Crystal; Space group; Case; Functional; Remark; Result; expt.
Pt₂PdZn₂O₈; C2/m; -; r²SCAN; -; energy of formation -0.82 eV/atom; -
Ba2ZrF8; Pnma; -; r2SCAN+rVV10; -; "shear modulus 30 GPa; Young's modulus 77 GPa"; -
Ga₂La₂PbSrO₈; P2₁; (101̄) surface; r²SCAN; -; surface energy 0.95 J/m2; -
V₃B₇; P6/m; spin-orbit: if heavy; linear response in r2SCAN; -; electron-phonon coupling λ 0.18; -
CrMgKO₄F; Pna2₁; -; HSE06; -; computed least direct gap 4.22 eV; -
Rh₄Ru₇Li; P6̄m2; -; r²SCAN; -; "density 11.51 g/cm³; energy above competing phases 41 meV/atom; cohesive energy 5.63 eV/atom; states at Fermi level 0.93 per eV per atom"; -
stannite SnCdCu₂S₄; -; -; HSE06; -; computed band gap 1.09 eV; band gap = 1.39 eV (tetragonal)
GaSe; I4/mcm; -; HSE06+D3; -; net moment 0.00 μB/atom; -
Mg₃Te₂Se₂; P2₁/c; gap: HSE06, wavelength: 589, thickness: 500; r2SCAN with independent particles and HSE06's gap, where absorption reaches 1 per μm; by direct transitions alone, 0.33 eV above the indirect gap; photon energy at which absorption reaches 1 per μm 2.59 eV; -
Mg₃K₂Te₄; Pm; -; DD-r2SCANH with spin-orbit coupling; -; computed band gap 3.85 eV; -
CsBaP; F-43m; -; r²SCAN; -; net moment 0.00 μB/atom; -
Sn₂Sc₆O; P3̄m1; (0001) surface; r²SCAN; -; work function 3.66 eV; -